orthorhombic CuPdLaCa in No. 38, barium on the lanthanum site (Ba_{La}), 1/6 substitution by r²SCAN => ΔE_sub 0.67 eV
triclinic InBiTe₃ in No. 2, neutral tellurium vacancy (V_{Te}) (next to 1 In), supercell size: 30 atoms, reference: pure elements by HSE06+D3(BJ) (remark: doubtful: it includes the strain energy of another functional's geometry) => formation enthalpy 1.07 eV
rhombohedral Ga₂Ru₂V₃ in No. 166 by LDA (remark: doubtful: it includes the strain energy of another functional's geometry) => formation energy per atom -0.33 eV/atom
rhombohedral B₄PAsSb₂ in No. 160, neutral boron vacancy (V_{B}) (next to 3 P and 1 Sb), 32-atom supercell by HSE => calculated largest energy gap near the Fermi level 0.417 eV, calculated energy gap between occupied and unoccupied states 0.000 eV
orthorhombic TlLi₂Cl₃ in No. 71 by GGA-PBEsol => electron effective mass m* 0.55 m0
Hf4ZrN4 in I4/m, neutral N vacancy, 36-atom cell by GGA-PBEsol => near-Fermi-level density of states (DOS, window half-width ≈ 0.4 eV) 0.383 states/eV per atom
tetragonal BaLiSb in No. 129 by HSE => calculated band gap 0.75 eV
SnGe5SSe5 in Pm by r²SCAN => cell parameter a 6.820 angstrom, b-axis length 3.933 angstrom, unit-cell parameter c 10.76 angstrom
hexagonal Ni₆CoGe in No. 187, intermediate pair by r²SCAN => cell parameter a 4.957 angstrom, unit-cell parameter c 8.153 angstrom, shortest Co–Co distance 4.076 angstrom
vysotskite (PdS) in P42/m, Ni substituting for Pd (site 3 of 3), 1 in 16 by GGA-PBEsol => ΔE_sub 0.24 eV
InPd4Sb3 in Imm2, (010) surface, 11.2 Å film by r2SCAN+rVV10 => near-Fermi-level density of states (DOS, window half-width ≈ 0.2 eV) 0.578 states/eV per atom
Co4NiPt4Cu in Cm by EAM (force field) => Hill shear modulus 51.30 GPa, Hill Young's modulus E_H 141.7 GPa, ω_max(Γ) of the simulation cell 294.9 cm⁻¹, alloy formation enthalpy from the Cm parent compounds Co₄Ni₅Cu and Co₄Pt₅Cu -38.77 meV atom⁻¹, isotropic Poisson ratio (VRH) 0.381, polycrystalline P-wave velocity 4.181 km/s
tetragonal AuNiV₂ in No. 123, neutral antisite vanadium on the gold sublattice, supercell size: 32 atoms, reference: pure elements by r2SCAN+rVV10 => formation enthalpy 0.40 eV
tetragonal AuAsO₄ in No. 82 by GGA-PBEsol => V/N 13.6 Å³ per atom
orthorhombic Hg₃BeSe₂Te₂ in No. 25, neutral beryllium vacancy (V_{Be}), 32-atom supercell by HSE => calculated largest energy gap near the Fermi level 0.348 eV, calculated energy gap between occupied and unoccupied states 0.000 eV
cubic InAgNi₄ in No. 216, gold on the silver site (Au_{Ag}), 1/4 substitution by PBEsol+DMFT (remark: not the ground state) => largest persistent d-electron local moment in the paramagnet 0.186 μ_B, largest instantaneous d-electron local moment 1.004 μ_B